- hexagonal Ti(0001) on rhombohedral Al$_{2}$O$_{3}$(01$\bar{1}$2): r2SCAN+rVV10 (remark: this method failed a lab check: work of separation) work of separation 2.54 J/m²
- orthorhombic perovskite NaMgF$_{3}$(010) on orthorhombic Bi$_{2}$TeO$_{6}$(010): r2SCAN+rVV10 work of separation 1.27 J/m², shortest distance across 2.03 Å, interface dipole -0.976 eV
- tetragonal TiSb$_{2}$(101) on cubic In$_{2}$O$_{3}$(110): r2SCAN+rVV10 (remark: this method failed a lab check: work of separation) work of separation 1.48 J/m²
- rock-salt KF(100) on orthorhombic AlGaN$_{2}$(010) [wurtzite (10-10)], fit 2: r2SCAN+rVV10 work of separation 0.657 J/m², shortest distance across 2.00 Å, interface dipole -2.92 eV
- hexagonal Ru(10$\bar{1}$0) on tetragonal BaWO$_{4}$(001), fit 2: r2SCAN+rVV10 (remark: this method failed a lab check: work of separation) work of separation 1.14 J/m²
- tetragonal ZnF$_{2}$(110) on orthorhombic PtO$_{2}$(110): r2SCAN+rVV10 work of separation 2.13 J/m², shortest distance across 1.96 Å, interface dipole -0.452 eV
- corundum-structured Al$_{2}$O$_{3}$(01$\bar{1}$2) covered by Rh(001): r2SCAN+rVV10 (remark: this method failed a lab check: a work of adhesion's change between two substrates) work of separation 1.81 J/m², work of adhesion (at most twice the metal's surface energy) 1.81 J/m², contact angle 114 degrees
- rock-salt LiF(100) on tetragonal InGaP$_{2}$(001) [zincblende (100)]: r2SCAN+rVV10 work of separation 0.372 J/m², shortest distance across 2.20 Å, interface dipole -1.40 eV
- PuBr3-type DyCl$_{3}$(001) on tetragonal CuBSe$_{2}$(110): r2SCAN+rVV10 work of separation 0.184 J/m², shortest distance across 3.31 Å, interface dipole 0.0821 eV
- R-3 MgPSe3(0001) on Fm-3m HfO2(111): r2SCAN+rVV10 work of separation 0.427 J/m², shortest distance across 3.34 Å, interface dipole -0.569 eV
- cubic NbC(100) on B2 ErMg(100), fit 2: r2SCAN+rVV10 work of separation 2.42 J/m², shortest distance across 2.36 Å, contact potential 0.532 eV
- rock-salt NaI(100) on cubic ScAuSn(100): r2SCAN+rVV10 work of separation 0.715 J/m², shortest distance across 3.09 Å, interface dipole -1.46 eV
- hexagonal AlN(0001)A on hexagonal MoS$_{2}$(0001): r2SCAN+rVV10 work of separation 0.791 J/m², shortest distance across 2.53 Å, interface dipole 0.00315 eV
- cubic LiBr(110) on hexagonal CaP(10$\bar{1}$0), fit 2: r2SCAN+rVV10 work of separation 1.03 J/m², shortest distance across 2.48 Å, interface dipole 1.24 eV
- P2/c InTaO4(010) on P21 Te2O5(001): r2SCAN+rVV10 work of separation 1.16 J/m², shortest distance across 2.09 Å, interface dipole -0.378 eV
- trigonal MgCl$_{2}$(0001) on cubic Si(110): r2SCAN+rVV10 work of separation 0.141 J/m², shortest distance across 3.49 Å, interface dipole -0.309 eV
- orthorhombic CaSO$_{4}$(100) on cubic ZrO$_{2}$(111): r2SCAN+rVV10 work of separation 0.906 J/m², shortest distance across 2.22 Å, interface dipole 0.216 eV
- P-4m2 InGaSb2(100) [zincblende (110)] on F-43m CdTe(110): r2SCAN+rVV10 work of separation 0.917 J/m², shortest distance across 2.71 Å, interface dipole -0.0372 eV
- cubic LiBr(100) on monoclinic CaGa$_{4}$O$_{7}$(110): r2SCAN+rVV10 work of separation 1.01 J/m², shortest distance across 1.80 Å, interface dipole 0.152 eV
- bixbyite-structured In$_{2}$O$_{3}$(110) covered by Ni(001): r2SCAN+rVV10 (remark: this method failed a lab check: a work of adhesion's change between two substrates) work of separation 2.22 J/m², work of adhesion (at most twice the metal's surface energy) 2.22 J/m², contact angle 104 degrees
- I4/mmm ZrH2(101) on P63/mmc BN(0001): r2SCAN+rVV10 (remark: this method failed a lab check: work of separation) work of separation 0.371 J/m²
- Fm-3m LiCl(100) on Pm-3m Ca3BiN(100): r2SCAN+rVV10 work of separation 0.629 J/m², shortest distance across 1.93 Å, interface dipole 0.574 eV
- fcc Au(111) on monoclinic ScAl$_{3}$N$_{4}$(010) [wurtzite (11-20)]: r2SCAN+rVV10 (remark: this method failed a lab check: work of separation) work of separation 1.36 J/m²
- P63/mmc Zr(10-10) on Cmcm HfTe5(010): r2SCAN+rVV10 work of separation 2.24 J/m², shortest distance across 2.83 Å, contact potential -0.674 eV
- cubic LiCl(100) on Ruddlesden-Popper Ba$_{2}$ZrS$_{4}$(001), fit 2: r2SCAN+rVV10 work of separation 0.384 J/m², shortest distance across 2.46 Å, interface dipole 0.523 eV
- rhombohedral CaCO$_{3}$(10$\bar{1}$1) on α-BiNbO$_{4}$(100): r2SCAN+rVV10 work of separation 0.968 J/m², shortest distance across 2.27 Å, interface dipole -0.479 eV
- monoclinic Zn$_{3}$Mo$_{2}$O$_{9}$(001) on rosiaite-type PbSb$_{2}$O$_{6}$(10$\bar{1}$1): r2SCAN+rVV10 work of separation 1.06 J/m², shortest distance across 1.96 Å, interface dipole 0.0506 eV
- Fm-3m KCl(100) on P63mc GaN(10-10): r2SCAN+rVV10 work of separation 0.408 J/m², shortest distance across 2.50 Å, interface dipole -1.70 eV
- F-43m SiGe(110) on Cmc21 Bi2SiO5(110): r2SCAN+rVV10 work of separation 2.05 J/m², shortest distance across 1.65 Å, interface dipole 1.77 eV
- tetragonal K2PtCl4(001) with a cubic K2PtCl6(100) overlayer: r2SCAN+rVV10 work of separation 0.598 J/m², shortest distance across 3.26 Å, interface dipole 0.703 eV
- Cd(0001) on HfO2(101) (tetragonal zirconia structure): r2SCAN+rVV10 (remark: this method failed a lab check: a work of adhesion's change between two substrates) work of separation 0.490 J/m², work of adhesion (at most twice the metal's surface energy) 0.491 J/m²
- C-terminated WC(0001) covered by Pd(001): r2SCAN+rVV10 work of separation 4.98 J/m², work of adhesion (at most twice the metal's surface energy) 4.20 J/m², contact angle 0 degrees, spacing 1.38 Å